According to r2SCAN meta-GGA, Nb2PdCu (space group P4/mmm) has a mean Bader basin volume (Nb) of 14.8 Å³, a mean Bader basin volume (Pd) of 18.4 Å³ and a mean Bader basin volume (Cu) of 13.9 Å³.